Simulation summary

Within r²SCAN, monoclinic AtBr5Li6 (space group C2/m) is found to have a calculated bandgap energy of 4.71 eV.
In experiments on CsHgSe3Y (Cmcm), the band gap is 2.54 eV (orthorhombic, single crystal, (001) face, measured on (001) crystal face). orthorhombic CsHgSe3Y (space group Cmcm) was studied in GW (G0W0@r²SCAN), where its calculated bandgap energy equals 2.83 eV.
monoclinic F7ScSn (space group P21/c) was studied in HSE, where its calculated bandgap energy equals 7.68 eV.
Within HSE, Na2TlGdI6 (space group C2) is found to have a calculated bandgap energy of 3.75 eV.
Within HSE, monoclinic Cl6Mg2Ni (space group C2/m) is found to have a calculated bandgap energy of 4.49 eV.
monoclinic LiNaO6P2 (space group C2/c) was studied in r²SCAN, where its calculated bandgap energy equals 6.44 eV.
monoclinic La6P3S2Sb (space group C2/m) was studied in r²SCAN+rVV10, where its calculated bandgap energy equals 0.00 eV.
CsOsF8 (space group P4/nmm) was studied in HSE, where its calculated bandgap energy equals 2.89 eV.
tetragonal CuLaSi2Zn (space group I-4m2) was studied in r²SCAN, where its calculated bandgap energy equals 0.00 eV.
Within HSE, monoclinic Ce2K2PuS6 (space group C2/m) is found to have a calculated bandgap energy of 0.86 eV.
trigonal HfInO6Sb (space group P-31c) was studied in HSE, where its calculated bandgap energy equals 3.97 eV.
hexagonal CCaNi3Zn (space group P6/mmm) was studied in HSE, where its calculated bandgap energy equals 0.00 eV.